DFT results

Formula	Space group	Theory	Result
dicesium lithium chromicyanide	Fm-3m	r²SCAN	mean Bader charge on cesium atoms 0.93 e; mean Bader charge on lithium atoms 0.92 e; mean Bader charge on chromium atoms 1.65 e; mean Bader charge on carbon atoms 0.70 e; mean Bader charge on nitrogen atoms -1.44 e
Mg2Ag7Zn2	Imm2	r²SCAN	mean Bader charge on magnesium atoms 1.57 e; mean Bader charge on silver atoms -0.50 e; mean Bader charge on zinc atoms 0.17 e
Ba3Au4Zn2In2	P-3m1	r²SCAN	mean Bader charge on barium atoms 1.30 e; mean Bader charge on gold atoms -1.16 e; mean Bader charge on zinc atoms -0.06 e; mean Bader charge on indium atoms 0.44 e
Mg2Pt2ZnSi	Ibam	r²SCAN	mean Bader charge on magnesium atoms 1.58 e; mean Bader charge on platinum atoms -2.47 e; mean Bader charge on zinc atoms 0.40 e; mean Bader charge on silicon atoms 1.39 e
Zr2Nb4C3As3	C2/c	r²SCAN	mean Bader charge on zirconium atoms 1.77 e; mean Bader charge on niobium atoms 1.49 e; mean Bader charge on carbon atoms -1.95 e; mean Bader charge on arsenic atoms -1.22 e
Ti3TaC	C2/m	r²SCAN	mean Bader charge on titanium atoms 1.19 e; mean Bader charge on tantalum atoms -1.33 e; mean Bader charge on carbon atoms -2.25 e
Al2Ge2O7	P21/c	r²SCAN	mean Bader charge on aluminum atoms 2.59 e; mean Bader charge on germanium atoms 2.56 e; mean Bader charge on oxygen atoms -1.47 e
Y3Pt2AuZn3	P-62m	r²SCAN	mean Bader charge on yttrium atoms 1.75 e; mean Bader charge on platinum atoms -1.89 e; mean Bader charge on gold atoms -1.39 e; mean Bader charge on zinc atoms -0.03 e
MnCo3	Pmmn	r²SCAN	mean Bader charge on manganese atoms 0.48 e; mean Bader charge on cobalt atoms -0.16 e
Zr2Fe21B6	Fm-3m	r²SCAN	mean Bader charge on zirconium atoms 1.47 e; mean Bader charge on iron atoms 0.13 e; mean Bader charge on boron atoms -0.93 e
SrMgAgZn2	Imm2	r²SCAN	mean Bader charge on strontium atoms 1.36 e; mean Bader charge on magnesium atoms 1.38 e; mean Bader charge on silver atoms -1.27 e; mean Bader charge on zinc atoms -0.74 e
La2MnPd9	P4/mmm	r²SCAN	mean Bader charge on lanthanum atoms 1.47 e; mean Bader charge on manganese atoms 0.95 e; mean Bader charge on palladium atoms -0.43 e
YAgTe2	C2	r²SCAN+rVV10	mean Bader charge on silver atoms 0.18 e; mean Bader charge on yttrium atoms 1.86 e; mean Bader charge on tellurium atoms -1.02 e
ScNi2Al	P63/mmc	r²SCAN	mean Bader charge on scandium atoms 1.49 e; mean Bader charge on nickel atoms -1.34 e; mean Bader charge on aluminum atoms 1.18 e
CaLaGa3O7	Cmm2	r²SCAN	mean Bader charge on calcium atoms 1.65 e; mean Bader charge on lanthanum atoms 2.24 e; mean Bader charge on gallium atoms 1.88 e; mean Bader charge on oxygen atoms -1.36 e
Pd2Ge	I4/mmm	r²SCAN	mean Bader charge on palladium atoms -0.24 e; mean Bader charge on germanium atoms 0.47 e
Cs2CrSe3	Cmcm	r²SCAN+rVV10	mean Bader charge on cesium atoms 0.78 e; mean Bader charge on chromium atoms 1.23 e; mean Bader charge on selenium atoms -0.93 e
Sr2PtZn4Ga3	P-4m2	r²SCAN	mean Bader charge on strontium atoms 1.39 e; mean Bader charge on platinum atoms -1.12 e; mean Bader charge on zinc atoms -0.12 e; mean Bader charge on gallium atoms -0.39 e
FeNi3Pd6	P21/m	r²SCAN	mean Bader charge on iron atoms 0.77 e; mean Bader charge on nickel atoms 0.29 e; mean Bader charge on palladium atoms -0.28 e
IrPd2Pt6	C2/m	r²SCAN	mean Bader charge on iridium atoms 0.10 e; mean Bader charge on palladium atoms 0.11 e; mean Bader charge on platinum atoms -0.05 e
CoTiV4O12	C2	r²SCAN+U	mean Bader charge on cobalt atoms 1.47 e; mean Bader charge on titanium atoms 2.43 e; mean Bader charge on vanadium atoms 2.26 e; mean Bader charge on oxygen atoms -1.08 e
Li4ZrTiO6	C2	r²SCAN	mean Bader charge on lithium atoms 0.90 e; mean Bader charge on zirconium atoms 2.59 e; mean Bader charge on titanium atoms 2.29 e; mean Bader charge on oxygen atoms -1.42 e
ThAsSe	P4/nmm	r²SCAN	mean Bader charge on thorium atoms 2.04 e; mean Bader charge on arsenic atoms -0.81 e; mean Bader charge on selenium atoms -1.23 e
KCuPdSe5	P21/m	r²SCAN	mean Bader charge on potassium atoms 0.84 e; mean Bader charge on copper atoms 0.42 e; mean Bader charge on palladium atoms 0.14 e; mean Bader charge on selenium atoms -0.28 e
HgCdTe2	Pnma	r²SCAN+rVV10	mean Bader charge on mercury atoms 0.19 e; mean Bader charge on cadmium atoms 0.60 e; mean Bader charge on tellurium atoms -0.39 e
Rb5CuP2	P63/mmc	r²SCAN+rVV10	mean Bader charge on rubidium atoms 0.70 e; mean Bader charge on copper atoms -0.22 e; mean Bader charge on phosphorus atoms -1.63 e
ScNiSi2	Immm	r²SCAN	mean Bader charge on scandium atoms 1.57 e; mean Bader charge on nickel atoms -1.12 e; mean Bader charge on silicon atoms -0.22 e
Cr3Mn	Immm	r²SCAN	mean Bader charge on chromium atoms 0.04 e; mean Bader charge on manganese atoms -0.12 e
Y2Mn2Ge2C	C2/m	r²SCAN	mean Bader charge on yttrium atoms 1.74 e; mean Bader charge on manganese atoms 0.46 e; mean Bader charge on germanium atoms -1.28 e; mean Bader charge on carbon atoms -1.84 e
InHf4N2S	P-6m2	r²SCAN	mean Bader charge on indium atoms -0.96 e; mean Bader charge on hafnium atoms 1.63 e; mean Bader charge on nitrogen atoms -2.04 e; mean Bader charge on sulfur atoms -1.50 e
YReB4	Pbam	r²SCAN	mean Bader charge on yttrium atoms 1.77 e; mean Bader charge on rhenium atoms 0.32 e; mean Bader charge on boron atoms -0.52 e
CsRbSrF4	I4mm	r²SCAN	mean Bader charge on cesium atoms 0.90 e; mean Bader charge on rubidium atoms 0.91 e; mean Bader charge on strontium atoms 1.68 e; mean Bader charge on fluorine atoms -0.87 e